DFT results

Ga6Se5Te, freestanding sheet by CHGNet 0.3.0 (machine-learned potential) (remark: doubtful: the cell and its end members may not have kept one structure) => E_mix (reference: GaSe and GaTe sheets of the same type) 6.146 meV atom⁻¹
Ga3Se2Te, freestanding sheet by PBE+D3(BJ) (remark: doubtful: it includes the strain energy of another functional's geometry) => E_mix (reference: GaSe and GaTe sheets of the same type) 5.157 meV atom⁻¹
Ga6Te5Se, sheet by CHGNet 0.3.0 (machine-learned potential) (remark: doubtful: the cell and its end members may not have kept one structure) => E_mix (reference: GaSe and GaTe sheets of the same type) 4.543 meV atom⁻¹